| Formula | Theory | Magnetocrystalline anisotropy K [MJ/m³] | Magnetocrystalline anisotropy (MCA) [meV per magnetic atom] |
|---|---|---|---|
| rhombohedral chromium(III) selenide | r2SCAN + spin-orbit coupling | -0.055 | -0.018 |